Simulation summary

Crystal & System & Theory & Remark & Result \\
\hline
gaseous Ta(GeH3)Cl4 & - & PBE0-D3(BJ) & - & dipole moment μ 0.34 D; orbital energy of the HOMO -7.70 eV; calculated HOMO/LUMO gap, ΔE$_{H}$-L 4.44 eV; zero-point vibrational energy 74.2 kJ mol⁻¹; standard absolute molar entropy, 298 K 461 J/(mol K); harmonic frequency of the mode with the highest IR intensity 779 cm-1 \\
gaseous RuFCl & name: chlorofluororuthenium & ωB97M-V without VV10//ωB97X-D3(BJ) & - & molecular dipole moment 0.02 D \\
gaseous Ru(PhEt)(chd) & PhEt: ethylbenzene, chd: 1,3-cyclohexadiene & ωB97X-D3(BJ) & - & molecular dipole moment 2.20 D \\
gaseous ReCl2 & - & PBE0-D3(BJ) & - & dipole moment μ 0.00 D; orbital energy of the HOMO -7.20 eV; calculated HOMO/LUMO gap, ΔE$_{H}$-L 3.53 eV; zero-point vibrational energy 5.3 kJ mol⁻¹; standard absolute molar entropy, 298 K 303 J/(mol K); harmonic frequency of the mode with the highest IR intensity 388 cm-1 \\
gaseous Ir(acac)(NH2)2(CO) & acac: acetylacetonate & ωB97X-D3(BJ) & - & molecular dipole moment 1.58 D \\
pair of neutral Cs and W atoms in vacuum & lowest state found, positive when the dipole vector (− to +) points toward W & scalar-relativistic r2SCAN & - & dipole at 0.4 Å internuclear separation 0.41 D; dipole at 0.45 Å internuclear separation 3.18 D; dipole at 0.5 Å internuclear separation 3.03 D; dipole at 0.6 Å internuclear separation -1.75 D; dipole at 0.7 Å internuclear separation -5.81 D; dipole at 0.8 Å internuclear separation -5.80 D \\
gaseous Al2(C8H5F3NO)2(OtBu)4 (C8H5F3NO has SMILES [O-]C(=Cc1ccccn1)C(F)(F)F) & from the crystal with space group P21/c, 4 formula units per primitive cell & rev-vdW-DF2 & - & molecular dipole moment 5.63 D; average aluminum–oxygen bond length 1.833 Å; average aluminum–nitrogen bond length 2.089 Å \\
gaseous AsF5 & from the crystal with space group P63/mmc, 2 formula units per primitive cell & rev-vdW-DF2 & - & molecular dipole moment 0.00 D; lowest harmonic frequency 113 cm-1; average arsenic–fluorine bond length 1.728 Å \\
gaseous MnS2 & name: manganese disulfide & ωB97M-V without VV10//ωB97X-D3(BJ) & spin-contaminated & molecular dipole moment 0.01 D \\
pair of neutral Si and In atoms in vacuum & lowest state found, positive when the dipole vector (− to +) points toward In & scalar-relativistic r2SCAN & - & dipole at 0.25 Å internuclear separation -1.88 D; dipole at 0.3 Å internuclear separation -0.96 D; dipole at 0.35 Å internuclear separation -1.11 D; dipole at 0.4 Å internuclear separation -1.08 D; dipole at 0.45 Å internuclear separation 1.49 D; dipole at 0.5 Å internuclear separation 1.51 D \\
gaseous SiH3(NEtMe) & name: (ethylmethylamino)silane & ωB97M-V without VV10//ωB97X-D3(BJ) & - & molecular dipole moment 1.14 D \\
pair of neutral C and Ni atoms in vacuum & lowest state found, positive when the dipole vector (− to +) points toward Ni & scalar-relativistic r2SCAN & - & dipole at 0.8 Å internuclear separation -0.99 D; dipole at 0.9 Å internuclear separation -0.69 D; dipole at 1 Å internuclear separation -0.23 D; dipole at 1.1 Å internuclear separation 0.33 D; dipole at 1.2 Å internuclear separation -0.16 D; dipole at 1.3 Å internuclear separation 0.55 D \\